* InSbSe3 (103) surface (space group Pnma, #62), half a plane of Se termination above Se, In, Sb, Se, Sb, InSe, half a plane of Se and Se: r2SCAN+rVV10 E_SS − E_V (filled surface states) 0.25 eV, tensile surface stress τ averaged over in-plane directions 0.1 N/m
* SrLaAgSeS2 (space group Cmcm), (010) surface, ending in Sr over 2 S: r2SCAN+rVV10 E_SS − E_V (filled surface states) 0.54 eV, depth of empty surface states below the conduction band minimum 0.19 eV, tensile surface stress τ averaged over in-plane directions -0.5 N/m
* MnSnF4 (1-11) surface (space group P-1, #2), F termination above F and F: r2SCAN+U E_SS − E_V (filled surface states) 0.17 eV, tensile surface stress τ averaged over in-plane directions 0.1 N/m
* NiSnF6 (10-11) surface (space group R-3, #148), half a plane of Ni termination above F: r2SCAN+U E_SS − E_V (filled surface states) 0.17 eV, tensile surface stress τ averaged over in-plane directions -0.2 N/m
* κ-AlF3 (310) surface, AlF3 termination above 2 F: r2SCAN meta-GGA E_SS − E_V (filled surface states) 3.53 eV, depth of empty surface states below the conduction band minimum 4.97 eV, tensile surface stress τ averaged over in-plane directions 1.2 N/m
* LaScF6 (100) surface (space group Fm-3m, #225), F termination above LaScF4: r2SCAN meta-GGA E_SS − E_V (filled surface states) 1.01 eV, depth of empty surface states below the conduction band minimum 0.37 eV, tensile surface stress τ averaged over in-plane directions 0.3 N/m
* Ca2Mg2As3 (100) surface (space group C2/m, #12), Ca termination above As: r2SCAN meta-GGA E_SS − E_V (filled surface states) 0.15 eV, tensile surface stress τ averaged over in-plane directions 0.0 N/m
* Ba2InAlSe5 (130) surface (space group Cmc21, #36), 2 Se termination above 2 Se: r2SCAN+rVV10 E_SS − E_V (filled surface states) 0.20 eV, tensile surface stress τ averaged over in-plane directions 0.5 N/m
* BaCo3O6 (10-1) surface (space group C2/m, #12), 3 O termination above BaCo3: r2SCAN+U E_SS − E_V (filled surface states) 0.43 eV, depth of empty surface states below the conduction band minimum 0.64 eV, tensile surface stress τ averaged over in-plane directions 0.8 N/m
* La3AgSiS7 (space group P63), (11-20) surface, ending in La over S, La and 2 S: r2SCAN meta-GGA E_SS − E_V (filled surface states) 0.72 eV, depth of empty surface states below the conduction band minimum 0.31 eV, tensile surface stress τ averaged over in-plane directions 0.4 N/m
* K2NaAlP2 (space group Ibam), (101) surface, ending in P over K2NaAl: r2SCAN+rVV10 E_SS − E_V (filled surface states) 0.12 eV, depth of empty surface states below the conduction band minimum 0.45 eV, tensile surface stress τ averaged over in-plane directions 0.1 N/m
* BaMg2FeH8 (10-11) surface (space group P-3m1, #164), half a plane of Ba termination above 2 H: r2SCAN meta-GGA E_SS − E_V (filled surface states) 0.19 eV, tensile surface stress τ averaged over in-plane directions -0.1 N/m
* SnV4O12 (100) surface (space group C2, #5), 2 O (out of 3 O) termination above O, O, V, V, O (out of 3 O) and O: r2SCAN meta-GGA E_SS − E_V (filled surface states) 0.83 eV, tensile surface stress τ averaged over in-plane directions 0.3 N/m
* CaNiP2O7 (101) surface (space group P-1, #2), 2 O termination above Ni: r2SCAN+U E_SS − E_V (filled surface states) 0.49 eV, depth of empty surface states below the conduction band minimum 0.47 eV, tensile surface stress τ averaged over in-plane directions 1.4 N/m
* SrAgSF (101) surface (space group P4/nmm, #129), Sr termination above AgF: r2SCAN meta-GGA E_SS − E_V (filled surface states) 0.36 eV, tensile surface stress τ averaged over in-plane directions -0.2 N/m
* double perovskite Sr2DyRuO6 (10-1) surface, O termination above O and O: r2SCAN meta-GGA (remark: 4f levels left out) E_SS − E_V (filled surface states) 0.17 eV, tensile surface stress τ averaged over in-plane directions 0.7 N/m
* Sr5Bi2O2 (space group P4/mmm), (101) surface, ending in half a plane of Bi over Sr: r2SCAN+rVV10 E_SS − E_V (filled surface states) 0.11 eV, depth of empty surface states below the conduction band minimum 0.15 eV, tensile surface stress τ averaged over in-plane directions 0.7 N/m
* CaZrO3 (10-11) surface (space group R-3c, #167), half a plane of CaO termination above O: r2SCAN meta-GGA E_SS − E_V (filled surface states) 0.20 eV, tensile surface stress τ averaged over in-plane directions -0.5 N/m
* Tm6ReO12 (14-50) surface (space group R-3, #148), Tm2O2 (out of Tm6ReO8) termination above 2 O, Tm4ReO6 (out of Tm6ReO8) and 2 O: r2SCAN meta-GGA (remark: 4f levels left out) E_SS − E_V (filled surface states) 0.30 eV, tensile surface stress τ averaged over in-plane directions 0.5 N/m
* MgGe2O5 (001) surface (space group P-1, #2), half a plane of Ge termination above O: r2SCAN meta-GGA E_SS − E_V (filled surface states) 0.51 eV, depth of empty surface states below the conduction band minimum 0.12 eV, tensile surface stress τ averaged over in-plane directions -1.8 N/m
* La2O2Te (space group I4/mmm), (101) surface, ending in La over O: r2SCAN meta-GGA E_SS − E_V (filled surface states) 0.14 eV, depth of empty surface states below the conduction band minimum 0.30 eV, tensile surface stress τ averaged over in-plane directions 0.4 N/m
* chromatite (CaCrO4), (100) slab, O termination above CaCrO2: r2SCAN meta-GGA E_SS − E_V (filled surface states) 0.18 eV, tensile surface stress τ averaged over in-plane directions 0.7 N/m
* SrRu2O6 (0001) surface (space group P63/mcm, #193), half a plane of Sr termination above 3 O: r2SCAN meta-GGA E_SS − E_V (filled surface states) 0.16 eV, tensile surface stress τ averaged over in-plane directions -1.1 N/m
* columbite-type MgV2O6 (110) surface, O termination above O and V: r2SCAN meta-GGA E_SS − E_V (filled surface states) 0.67 eV, tensile surface stress τ averaged over in-plane directions -0.1 N/m
* Sr9Cu2Zn4O14 (100) surface (space group C2/m, #12), O termination above SrO2: r2SCAN meta-GGA E_SS − E_V (filled surface states) 0.23 eV, tensile surface stress τ averaged over in-plane directions 2.0 N/m
* Ca3Ga2As4 (110) surface (space group Pnnm, #58), As termination above Ga, Ca and As: r2SCAN meta-GGA E_SS − E_V (filled surface states) 0.20 eV, tensile surface stress τ averaged over in-plane directions 0.1 N/m
* ruarsite (RuAsS), (010) slab, AsS termination above 2 Ru: r2SCAN meta-GGA E_SS − E_V (filled surface states) 0.51 eV, depth of empty surface states below the conduction band minimum 0.13 eV, tensile surface stress τ averaged over in-plane directions 0.4 N/m
* BaZrSi2O7 (010) surface (space group P21/c, #14), Zr termination above Ba: r2SCAN meta-GGA E_SS − E_V (filled surface states) 0.54 eV, depth of empty surface states below the conduction band minimum 1.83 eV, tensile surface stress τ averaged over in-plane directions 0.5 N/m
* A-type Y2O3 (10-11) surface, half a plane of O termination above Y: r2SCAN meta-GGA E_SS − E_V (filled surface states) 0.13 eV, depth of empty surface states below the conduction band minimum 0.41 eV, tensile surface stress τ averaged over in-plane directions 2.1 N/m
* Cs2TlBr5 (100) surface (space group Pnma, #62), half a plane of Cs termination above Cs, 3 Br, 3 Br, half a plane of Cs and Tl: r2SCAN+rVV10 E_SS − E_V (filled surface states) 0.19 eV, tensile surface stress τ averaged over in-plane directions 0.0 N/m
* PBr7 (011) surface (space group Pnma, #62), Br termination above 2 Br: r2SCAN+rVV10 E_SS − E_V (filled surface states) 0.18 eV, tensile surface stress τ averaged over in-plane directions 0.0 N/m
* ZnAlON (space group Pca21), (010) surface, ending in ZnO over AlN: r2SCAN meta-GGA E_SS − E_V (filled surface states) 0.11 eV, tensile surface stress τ averaged over in-plane directions -0.1 N/m